First-principles data

α-quartz SiO₂ (P3₂21, trigonal), S atom occupying an O lattice site next to a F atom occupying an O lattice site, charge 0, spin 1/2, about C1 symmetry, nucleus: O with 2 Si at 1.60 to 1.61 Å, 2.97 Å from the atom with the most spin by HSE06 hybrid DFT (remark: this charge is never the stable one) -> ¹⁷O Fermi contact term -54.6 MHz, anisotropic ¹⁷O hyperfine coupling constant b (A∥ = a + 2b) -6.91 MHz, ¹⁷O quadrupole coupling constant -5.75 MHz, ηQ 0.03, N↑ − N↓ in the atom's Voronoi cell 0.081 electrons, integrated s spin density inside the atomic PAW sphere 0.006 electrons
β-Si3N4 (P63/m), Ge on Si's site next to Ge on Si's site, charge -1, spin 1/2, about C1 symmetry, nucleus: Ge with 4 N at 1.81 to 1.83 Å, part of the defect, 3.2 Å from the atom with the most spin by r2SCAN on HSE06 geometries (remark: this charge is never the stable one) -> ⁷³Ge quadrupolar coupling constant 19.4 MHz, N↑ − N↓ in the atom's Voronoi cell 0.002 electrons